Computed values

crystal; space group; case; functional; result
Y2HfP3; P-3m1; Sr substituting for Y, 1 in 8; HSE06 hybrid DFT; density of states within about 0.4 eV of the Fermi level 0.177 states/eV per atom
ordered In0.2Ga0.8As0.4Sb0.6; R3m; point defect Se_Sb (site 3 of 3), 1 in 9; r²SCAN+SOC; density of states within about 0.4 eV of the Fermi level 0.147 states/eV per atom
Mo2FeB2 (molybdenum iron boride); P4/mbm; point defect Al_B, 1 in 12; r2SCAN meta-GGA; "density of states within about 0.4 eV of the Fermi level 0.476 states/eV per atom; spin polarisation near the Fermi level 2.92 %; net spin moment of the cell 14.58 μB; largest spin moment on one atom 2.305 μB"
Fe4RhPt; F-43m; neutral Rh vacancy, 24-atom cell; r2SCAN meta-GGA; "density of states within about 0.4 eV of the Fermi level 0.573 states/eV per atom; spin polarisation near the Fermi level -50.84 %; net spin moment of the cell 48.73 μB; largest spin moment on one atom 2.927 μB"
Al2 As1 In4 N5; Cm; neutral point defect In_Al (3-fold site), 36-atom cell; r2SCAN meta-GGA; density of states within about 0.4 eV of the Fermi level 0.062 states/eV per atom
Cr3Ge; Pm-3n; Mn substituting for Ge, 1 in 8; DFT (PBEsol); "density of states within about 0.4 eV of the Fermi level 0.818 states/eV per atom; spin polarisation near the Fermi level 1.94 %; largest spin moment on one atom 1.408 μB"
Ni2B; I4/mcm; Ga substituting for B, 1 in 8; HSE06 hybrid DFT; density of states within about 0.4 eV of the Fermi level 0.378 states/eV per atom
Nb3S4; P63/m; Zn substituting for Nb, 1 in 12; GFN1-xTB (tight binding); density of states within about 0.4 eV of the Fermi level 0.954 states/eV per atom
modified-fluorite ruthenium oxide; -; point defect Si_O, 6.25% Si; MS0; density of states within about 0.4 eV of the Fermi level 0.478 states/eV per atom
La4 Pd2 Sn5; C2/m; point defect Y_La (15-fold site), 1 in 12; vdW-DF-C09; density of states within about 0.4 eV of the Fermi level 0.539 states/eV per atom
Si7C3Ge4; P1; Ga substituting for Si (site 6 of 7), 1 in 14; HISS; density of states within about 0.4 eV of the Fermi level 0.055 states/eV per atom
ScPdGa4; P21/m; Hg substituting for Ga (10-fold site), 1 in 16; DFT (PBEsol); density of states within about 0.4 eV of the Fermi level 0.322 states/eV per atom
Co7 Cu1; Fm-3m; -; r²SCAN+rVV10; "density of states within about 0.4 eV of the Fermi level 0.887 states/eV per atom; spin polarisation near the Fermi level -70.91 %; largest spin moment on one atom 1.917 μB"
Mn2 N1 Pd1; C2/m; point defect P_N, 1 in 8; DFT (PBEsol); "density of states within about 0.4 eV of the Fermi level 0.709 states/eV per atom; spin polarisation near the Fermi level 1.49 %; net spin moment of the cell 0.363 μB; largest spin moment on one atom 2.634 μB"
Ba2Mg4Sn3Bi; P-4m2; -; r²SCAN+SOC; density of states within about 0.4 eV of the Fermi level 0.175 states/eV per atom
MgLa2Sn9; P4/mmm; neutral Sn vacancy (site 3 of 4), 24-atom cell; r2SCAN meta-GGA; density of states within about 0.4 eV of the Fermi level 0.522 states/eV per atom
Mn4 Nb1 W1; F-43m; neutral point defect W_Mn, 24-atom cell; r2SCAN meta-GGA; "density of states within about 0.4 eV of the Fermi level 0.973 states/eV per atom; spin polarisation near the Fermi level 31.71 %; net spin moment of the cell 24.29 μB; largest spin moment on one atom 1.963 μB"
Ag1 Hf5 Sn3; P63/mcm; point defect Zr_Hf (7-fold site), 1 in 20; HSEsol; density of states within about 0.4 eV of the Fermi level 0.542 states/eV per atom
CoPd2; I4/mmm; -; r2SCAN meta-GGA; "density of states within about 0.4 eV of the Fermi level 0.756 states/eV per atom; spin polarisation near the Fermi level -61.80 %; largest spin moment on one atom 2.237 μB"
famatinite-type Cu3AsSe4; -; vanadium substituting for copper (site 2 of 2), 6.67% V; r2SCAN meta-GGA; density of states within about 0.4 eV of the Fermi level 0.364 states/eV per atom
Mo1 Nb1 W6; P4/mmm; point defect Ta_Nb, 1 in 4; HISS; density of states within about 0.4 eV of the Fermi level 0.268 states/eV per atom
C5 Nb1 Ta2 V2; R3m; -; DFT (PBEsol); density of states within about 0.4 eV of the Fermi level 0.437 states/eV per atom
Ca3 N1 Zn1; Pm-3m; -; MGGAC; density of states within about 0.4 eV of the Fermi level 0.546 states/eV per atom
Ni1 P1 Y1; P63/mmc; neutral point defect C_i, 36-atom cell; HSE06 hybrid DFT; density of states within about 0.4 eV of the Fermi level 0.337 states/eV per atom
PtTe; R-3m; Zr substituting for Pt, 1 in 14; r²SCAN+rVV10; density of states within about 0.4 eV of the Fermi level 0.458 states/eV per atom
V5Al; Cmmm; -; HSE06 hybrid DFT; "density of states within about 0.4 eV of the Fermi level 0.603 states/eV per atom; shear modulus (Hill average) 72.00 GPa; Young's modulus (Hill average) 191.3 GPa; Poisson's ratio (Hill average) 0.329; longitudinal speed of sound in a polycrystal 6.970 km/s; transverse speed of sound in a polycrystal 3.520 km/s"
rock-salt titanium mononitride; Fm-3m; point defect La_Ti, 1 in 27; r2SCAN meta-GGA; density of states within about 0.4 eV of the Fermi level 0.396 states/eV per atom
ordered In2.5Ga0.5N2As; P1; -; DFT (PBEsol); density of states within about 0.4 eV of the Fermi level 0.079 states/eV per atom
Hf3ZrMo2Si4; Amm2; -; DFT (PBEsol); "density of states within about 0.4 eV of the Fermi level 0.371 states/eV per atom; shear modulus (Hill average) 119.0 GPa; Young's modulus (Hill average) 293.1 GPa; highest zone-centre vibration of the computed cell 462.3 cm⁻¹; energy of mixing from Hf2MoSi2 and Zr2MoSi2 in the P4/mbm structure 0.175 meV/atom; Poisson's ratio (Hill average) 0.231"
Cu1 Ni1 Ti1 W1; P4mm; -; r2SCAN meta-GGA; "density of states within about 0.4 eV of the Fermi level 0.764 states/eV per atom; spin polarisation near the Fermi level 11.54 %; largest spin moment on one atom 0.638 μB"
Zr5Ru6Al; C2/m; Ta substituting for Zr (site 3 of 3), 1 in 10; optB88-vdW; density of states within about 0.4 eV of the Fermi level 0.287 states/eV per atom
C1 N1 Ta2; P-6m2; point defect P_C, 1 in 8; HSE06 hybrid DFT; density of states within about 0.4 eV of the Fermi level 0.395 states/eV per atom